Calculated properties

RhTlS₂ in R3m, #160
functional: BEEF-vdW
elastic tensor component C44: 15.57 GPa
isotropic Poisson ratio (VRH): 0.328
polycrystalline longitudinal sound velocity: 3.595 km/s
aggregate shear-wave velocity VS: 1.820 km/s
Debye temperature from elastic constants: 219.1 K

AlPtFe₂C in P4/mmm, #123
functional: DFT-PBEsol
E_form: -0.12 eV per atom

Zr₅BSn₃ in P6₃/mcm, #193, +1% uniaxial strain along [1-100]
functional: PET-OMat-S (machine-learned potential)
mean atomic volume: 20.7 Å³/atom

VS₃ in P1̄, #2
functional: r²SCAN+D3(BJ)
theoretical VBM–CBM gap: 0.51 eV

Pd₃V₂ in I4/mmm, #139, +1.5% uniaxial strain along [110]
functional: DFT-PBEsol
electronic density of states near the Fermi level (within about 0.2 eV): 0.997 states/eV per atom
E(ε) − E(0): 1.232 meV per atom
uniaxial stress σ (positive in tension): 2.071 GPa

Ni₅Rh₄Ru in P3m1, #156
functional: TM
theoretical VBM–CBM gap: 0.00 eV

Ge6Si5C5 in Cm
functional: SevenNet-0 (machine-learned potential)
E_form: 0.38 eV per atom

Ti₂Mg₂SrO₇ in P1, #1
functional: DFT-PBEsol
remark: doubtful: it relaxed to a cell whose proportions differ from the given one's by over 8%
mean atomic volume: 11.1 Å³/atom

CrCo₂S₄ in I4̄2m, #121
functional: r²SCAN+rVV10
remark: doubtful
E_form: -0.55 eV per atom

RuUB₄ in Cmmm, #65
functional: HSEsol
electronic density of states near the Fermi level (within about 0.4 eV): 0.357 states/eV per atom

Pb₃O₂Br₂ in C2/m, #12
functional: MACE-MPA-0 (machine-learned potential)
lowest Γ-point phonon frequency excluding acoustic modes (imaginary reported as negative): -93.88 cm^-1

SnFe₇ in I4/mmm, #139, -2% uniaxial strain along [001]
functional: PBEsol+DMFT
largest long-lived d-shell local moment in the paramagnetic state: 2.347 μB
largest instantaneous d-electron local moment: 2.610 μB